Task: estimate the DFT (r2SCAN) result for NaZn(OH)3 in P42bc.
Answer: magnetic moment 0.00 μB/atom